Computed values

When the decomposition of the BF adsorbate to B and F adatoms on ruthenium (0001) is calculated with rev-vdW-DF2, the B-F distance in the transition state (breaking bond) is 2.22 Å, the magnitude of the transition state's imaginary frequency (rigid slab) is 192 cm-1, the net Bader charge on the adsorbate in the transition state is -0.45 e and the zero-point correction to the forward barrier is -0.03 eV.
When solid C2H8ClNOSi (SMILES C[N+]1(C)O[SiH2-]1Cl) (molecular crystal, space group P-1, 2 formula units per primitive cell) is calculated with rev-vdW-DF2 (remark: this method missed its lab check on differences between like compounds; melting and decomposition are ignored; the molecule's bonding changes as it leaves the crystal; this functional's sublimation energies depend on the pseudopotentials), the log10 of the vapor pressure in Pa (-50 °C) is -0.1, the log10 of the vapor pressure in Pa (0 °C) is 2.7, the log10 of the vapor pressure in Pa (25 °C) is 3.7, the log10 of the vapor pressure in Pa (50 °C) is 4.6 and the sublimation temperature at a vapor pressure of 1 Torr is 261 K.
When a Ga atom (bonded to 4 O; 2.89 Å from the defect) at an O vacancy (charge +2; the missing O was bonded to 1 In, 1 Ga and 1 Zn; nearest metals Zn at 2.0 Å, In at 2.3 Å, Ga at 2.9 Å, Zn at 3.2 Å and Ga at 3.3 Å) in InGaZnO$_4$ (amorphous, low density, 4.75 g/cm³) is calculated with DFT-r2SCAN (remark: such values missed their lab check; a learned potential made the glass), the quadrupole coupling C_Q of ⁷¹Ga is 25.3 MHz and the field-gradient asymmetry η is 0.71.
When Pca2₁ HfO$_2$ with 3.12% Ba on cation sites, compensated by vacancies on 1.56% of O sites (epitaxially strained to the (001) plane of the polar phase at -2% biaxial strain, in its own lowest-energy orientation, single Hf$_{31}$BaO$_{63}$ SQS) is calculated with DFT (LDA) (remark: not checked against measurements), the shortest edge of the pseudocubic cell is 4.879 Å, the middle edge of the pseudocubic cell is 5.098 Å and the longest edge of the pseudocubic cell is 5.220 Å.
When [AsO$_2$(C$_2$H$_3$O$_2$)(OH)]− in water (distorted tetrahedral, singlet, ligand bound by 1 carboxyl O; ligand, in any protonation state: acetate) is calculated with B3LYP-D4/C-PCM with no outer waters, the bond length from As to the ligand's carboxyl O is 1.859 Å, the bond length from As to oxo is 1.652 Å and the bond length from As to hydroxide is 1.770 Å.
We ran DFT-r2SCAN on Al on Si's site next to a vacancy of Si in diamond cubic Si [Fd-3m] (net spin 0 μB at charge +1 and 1 μB at charge 0) (remark: such barriers missed their lab check, and real ones can be far lower) and found that its classical capture barrier from the configuration-coordinate curves (hole capture at charge 0) is 0.00 eV and its Marcus capture barrier (hole capture at charge 0) is 0.00 eV.
When the reaction Mo(PhMe)2* + O* → Mo(cyclo[C(CH2)CHCHCHCHCH])(PhMe)* + OH* on Mo(110) is calculated with optB88-vdW//rev-vdW-DF2 (remark: the same calculation in rev-vdW-DF2 missed its lab check), the activation barrier from the separately adsorbed reactants is 1.31 eV.
When gaseous Os(OH)2⁺ (cation of: dihydroxoosmium) is calculated with ωB97M-V//ωB97X-D3(BJ) (remark: a ground state's spin is unsure), the ground-state spin multiplicity is 2.
We ran transition-state theory on ωB97M-V//r²SCAN+rVV10 on the reaction O-H* + Ru(PhEt)(Et-chd) → O-Ru(Et-chd)(PhEt·H)* (Ru(PhEt)(Et-chd) = (1-ethyl-1,4-cyclohexadiene)(ethylbenzene)ruthenium) on β-Si$_3$N$_4$(0001) surface terminated with 6.0 OH nm⁻² and 6.0 NH nm⁻² (1.50 nm² supercell, gas pressure 10 Pa) (remark: r2SCAN+rVV10 missed its lab check on sticking probabilities; a lower path may exist; the slab has a lower form; with estimated vibrations) and found that its log10 of the rate constant of the reaction from the adsorbed state in s⁻¹ (250 °C) is -2.8.
When oxygen vacancy with 2 incorporated hydrogen atoms near the interface of amorphous Al$_2$O$_3$ on amorphous InGaZnO$_4$ (distance from interface 2 into the amorphous InGaZnO$_4$: 0.7 Å) is calculated with DFT-HSE06 (remark: one site in one model; one charge is only metastable; the glass itself may hold the carrier; this method missed its lab check), the transition level above valence band of amorphous InGaZnO4 (+2/0) is 3.39 eV.
When the reaction Si-O + NH3 → Si-NH2 + H-O of one molecule with one Si-O bond in p-OSG (SiCOH) with 2 CH3 per 3 Si (cell composition Si$_{27}$C$_{18}$O$_{45}$H$_{54}$) (one site selected for low final-state energy, d(Si–O) = 1.63 Å, ∠Si–O–Si = 138°, attacked Si with 3 O and 1 C neighbors, leaving O with 2 Si) is calculated with r²SCAN+rVV10 (remark: not checked against measurements; the glass is a bond-switching model), the energy of the molecule beside the bond before it reacts (relative to the free gas and the empty glass) is -0.36 eV.
When the reaction TiCl4 → TiCl3* + Cl* at a full inhibitor layer of butanethiol (bound by BuSH → C4H9S* + ½ H2; 5.6 per nm²) on TiN(100) (clean surface) (slab cell with a surface area of 1.78 nm²) is calculated with r²SCAN+rVV10 (remark: not checked against measurements; other bonds change too; the inhibitors move aside, over an unknown barrier; the reference layer relaxed to a lower form), the reaction energy (from the separated reactants to the adsorbed products) is 0.85 eV.